With DFT (r2SCAN), we obtain for BiTeF (space group R-3m) a bulk modulus of 58 GPa.
With DFT (r2SCAN), we obtain for inverse spinel magnesium indium oxide (space group Imma, No. 74) a bulk modulus of 156 GPa.